{"compound": "MoO3-II", "space_group": "No. 11", "system": "+1.6% uniaxial strain parallel to [010]", "method": "LDA", "energy relative to the unstrained structure [meV atom⁻¹]": 2.471, "axial stress under uniaxial loading (tensile positive) [GPa]": 4.228}
{"compound": "18H-SiC", "space_group": "No. 156", "method": "GGA-PBEsol", "lattice constant a [angstrom]": 3.084, "cell length c [angstrom]": 45.42, "mass per unit volume [g/cc]": 3.204, "mean NN distance [angstrom]": 1.888, "shortest distance between silicon and a neighbouring atom [angstrom]": 1.887, "measured": "a = 3.079, c = 47.85 Å (19H); SiC (phase not stated): density = 3.22 g/cm³ (true density)"}
{"compound": "NaLiV4O8", "space_group": "F-43m", "method": "PET-OMat-S (machine-learned potential)", "lowest optical phonon frequency at Γ (imaginary shown as negative) [cm^-1]": -824.9}
{"compound": "PtPd2CoSi4", "space_group": "No. 6", "method": "GGA-PBE", "DOS within ~0.2 eV of E_F [states/eV per atom]": 0.303}
{"compound": "SbSBr", "space_group": "Pnma", "system": "+2.25% biaxial strain in the (001) plane, other dimensions held", "method": "PBE+D3(BJ)", "mean NN distance [angstrom]": 2.650, "smallest first-neighbour distance of antimony [angstrom]": 2.504, "first-shell Sb bond distance (max.) [angstrom]": 2.942}
{"compound": "ZrTiNb4N6", "space_group": "No. 5", "method": "LDA", "calculated electronic band gap [eV]": 0.00}
{"compound": "O3-NaRuO2", "system": "-1.5% uniaxial strain parallel to [0001]", "method": "RPBE", "max. atomic spin moment m_s [μ_B]": 0.832}
{"compound": "V3Pd12Ga", "space_group": "No. 187", "method": "GGA-PBE", "enthalpy of formation [eV/atom]": -0.31}